Computed values

single Mn-for-Mo substitution in the uppermost atomic plane of Mo(110) by RPBE on rescaled rev-vdW-DF2 geometries (remark: the same calculation in rev-vdW-DF2 missed its lab check on pure metals) -> Mn-for-Mo replacement energy relative to a single Mn atom in vacuum and solid Mo -3.30 eV, segregation energy relative to the equivalent site 4.4 Å below the surface (negative if this site is favored) -0.50 eV
one nitrogen atom incorporated on the nickel sublattice of NiSi at 0.1 Å below the Ni/Si-terminated (010) face, axes b < a < c, N relaxes off the site by BEEF-vdW on rescaled rev-vdW-DF2 geometries (remark: the same calculation in rev-vdW-DF2 missed its lab check on pure metals) -> energy to replace one nickel atom with nitrogen, referred to gaseous NH₃ less 3/2 H₂ and to ferromagnetic solid nickel 1.06 eV, segregation energy relative to the equivalent site 5.0 Å below the surface (negative if this site is favored) -1.94 eV
Ta in place of one Al atom 5.5 Å below the Al-terminated γ-TiAl(110) surface, indices of the four-atom cell by r2SCAN+rVV10 on rescaled rev-vdW-DF2 geometries (remark: the same calculation in rev-vdW-DF2 missed its lab check on pure metals; the slab may have a lower magnetic state) -> energy to replace one aluminum atom with tantalum using the elemental solids as reservoirs 1.22 eV
single Cl dopant replacing a host atom 2.2 Å under the Rh(111) surface by BEEF-vdW on rescaled rev-vdW-DF2 geometries (remark: the same calculation in rev-vdW-DF2 missed its lab check on pure metals) -> reaction energy for substituting Cl for Rh, consuming HCl(g) and yielding ½ H₂(g) and Rh(s) 3.50 eV, segregation energy relative to the equivalent site 4.3 Å below the surface (negative if this site is favored) -0.04 eV
substitutional B on the Si site 4.5 Å below the Mo/Si-terminated (110) surface of tetragonal MoSi₂ by BEEF-vdW on rescaled rev-vdW-DF2 geometries (remark: the same calculation in rev-vdW-DF2 missed its lab check on pure metals) -> ΔE_sub (B from BH₃(g) − 3/2 H₂(g), Si to Si(s)) 0.80 eV
Nb_Sc defect 2.6 Å beneath the Al/Sc-terminated (111) surface of Al₃Sc by rev-vdW-DF2 (remark: this method missed its lab check on pure metals) -> energy to replace one scandium atom with niobium using the elemental solids as reservoirs 0.41 eV, segregation energy relative to the equivalent site 4.9 Å below the surface (negative if this site is favored) -0.19 eV
Ga substituting for one Ti atom at a depth of 4.0 Å in Al-terminated Al₃Ti(110) by BEEF-vdW on rescaled rev-vdW-DF2 geometries (remark: the same calculation in rev-vdW-DF2 missed its lab check on pure metals) -> ΔE_sub (Ga from GaH₃(g) − 3/2 H₂(g), Ti to Ti(s)) 0.49 eV
single N_Si defect 4.4 Å beneath the Si-terminated (111) surface of C54-TiSi₂, axes a < b < c, N relaxes off the site by rev-vdW-DF2 (remark: this method missed its lab check on pure metals; the clean surface is partly reconstructed; metastable, as a structure with a displaced host atom lies lower) -> ΔE_sub (N from NH₃(g) − 3/2 H₂(g), Si to Si(s)) 2.41 eV